DFT results

1. methyl-functionalized amorphous SiO2 (model of SiOCH) with 2.8 Si-CH3/nm² and 1.4 OH/nm², reaction O-H* + MoO2Cl2 → O-MoO2Cl* + HCl at a full inhibitor layer of trimethoxy(propyl)silane (bound by Si(nPr)(OMe)3 + H* → SiC5H13O2* + CH4O; 0.7 per nm²), at a gas pressure of 10 Pa, in a 1.45 nm² simulation cell: transition-state theory on optB88-vdW//r²SCAN+rVV10 (remark: not checked against measurements; one patch of a glass that a learned potential made; the slab may have a lower form; with estimated vibrations) log10(net TOF / s⁻¹) at 250 °C, without competing reactions -5.7, log10(net TOF / s⁻¹) at 400 °C, without competing reactions -4.5, log10(net TOF / s⁻¹) at 550 °C, without competing reactions -3.7
2. amorphous Si3N4 with 4.3 NH2 and 4.3 NH per nm², reaction N-H* + MoCl5 → N-MoCl4* + HCl at a full inhibitor layer of HCOOH (bound by HCOOH + NH2* → CHO2* + NH3; 4.3 per nm²), 1.16 nm² cell, gas at 10 Pa: transition-state theory on optB88-vdW//r²SCAN+rVV10 (remark: not checked against measurements; its edge-sharing tetrahedra may be unusually reactive; one patch of a glass that a learned potential made; the slab has a lower form; with estimated vibrations) log10(net TOF / s⁻¹) at 250 °C, without competing reactions -0.6, log10(net TOF / s⁻¹) at 400 °C, without competing reactions -0.6, log10(net TOF / s⁻¹) at 550 °C, without competing reactions -0.6
3. bare tungsten(110), reaction [C4H7O]* + Hf(NEtMe)4 → NEtMe* + [C4H7O]Hf(NEtMe)3* (Hf(NEtMe)4 = tetrakis(ethylmethylamido)hafnium) at a full inhibitor layer of butanal (bound by butanal → C4H7O* + ½ H2; 4.0 per nm²), less one molecule per cell,, at a gas pressure of 10 Pa, in a 1.48 nm² simulation cell: transition-state theory on r²SCAN+rVV10 (remark: not checked against measurements; from a constrained structure, not a true saddle; the product can fall back, so it assumes a further step that takes 1 s; with estimated vibrations) log10(net TOF / s⁻¹) at 150 °C, without competing reactions -20.8, log10(net TOF / s⁻¹) at 250 °C, without competing reactions -18.2, log10(net TOF / s⁻¹) at 350 °C, without competing reactions -17.5
4. amorphous Al2O3 with 7.2 OH per nm², carrying the product of Mo(cht)(CO)3 → Mo(cht)(CO)2* + CO, reaction Mo(cht)(CO)2* + H2 → Mo(cht)(CO)(H2)* + CO, at a gas pressure of 10 Pa, in a 1.11 nm² simulation cell: transition-state theory on HSE06-D3(BJ)//r²SCAN+rVV10 (remark: not checked against measurements; one patch of a glass that a learned potential made; the ligand could probably leave far faster unaided; the slab has a lower form) log10(net TOF / s⁻¹) at 150 °C, without competing reactions -15.3, log10(net TOF / s⁻¹) at 250 °C, without competing reactions -11.4, log10(net TOF / s⁻¹) at 350 °C, without competing reactions -8.7, log10(net TOF / s⁻¹) at 450 °C, without competing reactions -6.7
5. bare ruthenium(0001), reaction Ru(tmm)(CO)3 → C7H5O3Ru* + H* (by C-H scission; Ru(tmm)(CO)3 = tricarbonyl(trimethylenemethane)ruthenium) at a full inhibitor layer of 1-hexyne (bound by BuCCH → C6H9* + ½ H2; 6.3 per nm²), at a gas pressure of 10 Pa, in a 1.57 nm² simulation cell: transition-state theory on r²SCAN+rVV10 (remark: not checked against measurements; a structure isn't fully relaxed; from a constrained structure, not a true saddle; the final products' energy is unknown; with estimated vibrations) log10(net TOF / s⁻¹) at 150 °C, without competing reactions -94.3, log10(net TOF / s⁻¹) at 250 °C, without competing reactions -76.5, log10(net TOF / s⁻¹) at 350 °C, without competing reactions -64.4
6. a-HfO2 with an OH site density of 6.7 sites/nm², reaction PH3 → PH2* + H* (with the H going to the surface's O), at a gas pressure of 10 Pa, in a 1.19 nm² simulation cell: transition-state theory on optB88-vdW//r²SCAN+rVV10 (remark: r2SCAN+rVV10 missed its lab check on sticking probabilities; one patch of a glass that a learned potential made; other bonds change too; the product can fall back, so it assumes a further step that takes 1 s) log10(net TOF / s⁻¹) at 150 °C, without competing reactions -14.7, log10(net TOF / s⁻¹) at 250 °C, without competing reactions -14.2, log10(net TOF / s⁻¹) at 350 °C, without competing reactions -13.8, log10(net TOF / s⁻¹) at 450 °C, without competing reactions -13.5
7. a-TiO2 with an OH site density of 4.1 sites/nm², reaction [C2H3O2]* + Hf(NMe2)4 → NMe2* + [C2H3O2]Hf(NMe2)3* (Hf(NMe2)4 = tetrakis(dimethylamido)hafnium) at a full inhibitor layer of acetic acid (bound by AcOH + OH* → C2H3O2* + H2O; 4.1 per nm²), less one molecule per cell,, at a gas pressure of 10 Pa, in a 1.46 nm² simulation cell: transition-state theory on HSE06-D3(BJ)//r²SCAN+rVV10 (remark: not checked against measurements; one patch of a glass that a learned potential made; other bonds change too; the product can fall back, so it assumes a further step that takes 1 s; with estimated vibrations) log10(net TOF / s⁻¹) at 150 °C, without competing reactions -3.5, log10(net TOF / s⁻¹) at 250 °C, without competing reactions -6.5, log10(net TOF / s⁻¹) at 350 °C, without competing reactions -8.5
8. clean (100)-oriented TiN surface, reaction C4H9S* + H2O → BuSH + OH* at a full inhibitor layer of butanethiol (bound by BuSH → C4H9S* + ½ H2; 5.6 per nm²), at a gas pressure of 10 Pa, in a 1.78 nm² simulation cell: transition-state theory on optB88-vdW//r²SCAN+rVV10 (remark: r2SCAN+rVV10 missed its lab check on layers' densities and losses; includes a rearrangement of the surface; the loss may only thin the layer) log10(net TOF / s⁻¹) at 150 °C, without competing reactions 4.6, log10(net TOF / s⁻¹) at 250 °C, without competing reactions 4.7, log10(net TOF / s⁻¹) at 350 °C, without competing reactions 4.6, log10(net TOF / s⁻¹) at 450 °C, without competing reactions 4.5